We ran G0W0@ωB97X-D3(BJ)//ωB97X-D3(BJ) on gaseous Bi(OMe) (name: methoxobismuth) (remark: not checked against measurements) and found that its vertical ionization energy from occupied level 7 (counted from the HOMO, degenerate levels as one) is 14.2 eV, its vertical ionization energy from occupied level 8 (counted from the HOMO, degenerate levels as one) is 15.1 eV, its vertical ionization energy from occupied level 9 (counted from the HOMO, degenerate levels as one) is 17.5 eV, its vertical ionization energy from occupied level 10 (counted from the HOMO, degenerate levels as one) is 18.9 eV, its vertical ionization energy from occupied level 11 (counted from the HOMO, degenerate levels as one) is 21.8 eV and its vertical ionization energy from occupied level 12 (counted from the HOMO, degenerate levels as one) is 29.8 eV.
When gaseous MoCl3(PMe3) (name: trichloro(trimethylphosphine)molybdenum) is calculated with G0W0@ωB97X-D3(BJ)//ωB97X-D3(BJ) (remark: not checked against measurements; a ground state's spin is unsure), the vertical ionization energy from occupied level 7 (counted from the HOMO, degenerate levels as one) is 11.3 eV, the vertical ionization energy from occupied level 8 (counted from the HOMO, degenerate levels as one) is 11.6 eV, the vertical ionization energy from occupied level 9 (counted from the HOMO, degenerate levels as one) is 11.6 eV, the vertical ionization energy from occupied level 10 (counted from the HOMO, degenerate levels as one) is 11.7 eV, the vertical ionization energy from occupied level 11 (counted from the HOMO, degenerate levels as one) is 12.2 eV and the vertical ionization energy from occupied level 12 (counted from the HOMO, degenerate levels as one) is 12.4 eV.
We ran G0W0@ωB97X-D3(BJ)//ωB97X-D3(BJ) on gaseous LaCl3(C2H4) (name: trichloro(ethylene)lanthanum) (remark: not checked against measurements) and found that its vertical ionization energy from occupied level 7 (counted from the HOMO, degenerate levels as one) is 18.0 eV, its vertical ionization energy from occupied level 8 (counted from the HOMO, degenerate levels as one) is 21.3 eV, its vertical ionization energy from occupied level 9 (counted from the HOMO, degenerate levels as one) is 23.0 eV, its vertical ionization energy from occupied level 10 (counted from the HOMO, degenerate levels as one) is 23.6 eV, its vertical ionization energy from occupied level 11 (counted from the HOMO, degenerate levels as one) is 26.1 eV and its vertical ionization energy from occupied level 12 (counted from the HOMO, degenerate levels as one) is 27.1 eV.
We ran G0W0@ωB97X-D3(BJ)//ωB97X-D3(BJ) on gaseous Pd(OH)2 (name: dihydroxopalladium) (remark: not checked against measurements) and found that its vertical ionization energy from occupied level 7 (counted from the HOMO, degenerate levels as one) is 12.0 eV, its vertical ionization energy from occupied level 8 (counted from the HOMO, degenerate levels as one) is 12.2 eV, its vertical ionization energy from occupied level 9 (counted from the HOMO, degenerate levels as one) is 13.3 eV, its vertical ionization energy from occupied level 10 (counted from the HOMO, degenerate levels as one) is 14.2 eV, its vertical ionization energy from occupied level 11 (counted from the HOMO, degenerate levels as one) is 15.7 eV and its vertical ionization energy from occupied level 12 (counted from the HOMO, degenerate levels as one) is 17.0 eV.
We ran G0W0@ωB97X-D3(BJ)//ωB97X-D3(BJ) on gaseous BMe2(CH2tBu) (name: dimethyl(neopentyl)borane) and found that its vertical ionization energy from occupied level 7 (counted from the HOMO, degenerate levels as one) is 13.8 eV, its vertical ionization energy from occupied level 8 (counted from the HOMO, degenerate levels as one) is 14.2 eV, its vertical ionization energy from occupied level 9 (counted from the HOMO, degenerate levels as one) is 14.5 eV, its vertical ionization energy from occupied level 10 (counted from the HOMO, degenerate levels as one) is 14.9 eV, its vertical ionization energy from occupied level 11 (counted from the HOMO, degenerate levels as one) is 15.4 eV and its vertical ionization energy from occupied level 12 (counted from the HOMO, degenerate levels as one) is 15.6 eV.